Computed values

V3C (space group Pmmn), (100) surface, 8.3 Å film; DFT-r2SCAN; magnetization M 0.22 μB per atom
inverse Heusler Mn2CoSb, (110) surface, film 6.3 angstroms in thickness; SCAN+rVV10; DOS near E_F (about ±0.2 eV) 0.444 states/eV per atom; spin polarisation near the Fermi level 9.72 %; largest on-site spin moment 3.866 Bohr magnetons